Simulation summary

formula  symmetry  functional  magnetic moment [μB/atom]
Mg$_{3}$Hg$_{4}$Cd$_{8}$SnS$_{16}$  Pm, no. 6  HSEsol  0.00
Zr$_{3}$C$_{2}$O$_{2}$  R$\bar{3}$m, no. 166  r2SCAN meta-GGA  0.00
Ca$_{3}$La$_{2}$Th$_{4}$Sb$_{9}$  Immm, no. 71  r2SCAN meta-GGA  0.00
Ba$_{2}$CaCrO$_{6}$  Fm$\bar{3}$m, no. 225  r2SCANh  0.00
HfTa$_{2}$B$_{2}$C$_{2}$  P$\bar{6}$m2, no. 187  DFT (PBEsol)  0.00
LaMo6O12  I4/m  HSE06 hybrid DFT  0.00
CaSnSe2  R-3m  r2SCAN+rVV10  0.00
Mo3ZnSi5  C2  r2SCAN meta-GGA  0.00
Ti$_{5}$Nb$_{4}$Pt$_{6}$B$_{18}$  R$\bar{3}$m, no. 166  r2SCAN meta-GGA  0.00
Ag2SnTeSe2  Cmc21  r2SCAN+rVV10  0.00
Ge11TcTe8Se4  P3m1  r2SCAN+rVV10  0.04
CdI2-type germanium(IV) sulfide  -  optB86b-vdW  0.00
ThHfN$_{2}$Te  Pmmm, no. 47  r2SCAN meta-GGA  0.00
ScTaC$_{2}$  P6$_{3}$/mmc, no. 194  r2SCAN meta-GGA  0.00
Sc$_{2}$SbSe  Fd$\bar{3}$m, no. 227  r2SCAN meta-GGA  0.00
MgSc$_{4}$HfN$_{6}$  C2/m, no. 12  r2SCAN meta-GGA  0.00